Compound; Space group; System; Method; Hydrolysis energy (forming NH3) [eV per H₂O]
Li3MgHf8Zr4N16; I4/mmm; anion: N; r2SCAN; -1.66